Crystal; Space group; System; Theory; Result
monoclinic Ca2YPt9; C2/m; Hf_Ca, 1 in every 6 substituted; r2SCAN meta-GGA; "lattice constant a 9.249 Å; lattice constant b 5.338 Å; lattice constant c 9.361 Å; mean distance from the doped site to its 16 nearest neighbours 3.178 Å; change in volume per atom -0.584 %"
monoclinic Y4RhNi; C2/c; -; r2SCAN meta-GGA; "lattice constant a 8.849 Å; lattice constant b 13.28 Å; lattice constant c 6.331 Å; density 5.738 g/cm³; mean distance to the nearest neighbour 2.780 Å; β of the conventional cell 126.4 °"
Fe3Pt2; -; film, in (001) orientation,, t_film ≈ 9 Å, surface ∥ parent {100}_cubic; GGA-PBEsol; "lattice constant a 2.661 Å; mean distance to the nearest neighbour 2.639 Å; height between the outermost atoms 7.475 Å"
A15 Ta3Au; Pm-3n; In_Au, 1 in every 8 substituted; r2SCAN meta-GGA; "lattice constant a 5.220 Å; mean distance from the doped site to its 12 nearest neighbours 2.909 Å; change in volume per atom 0.589 %"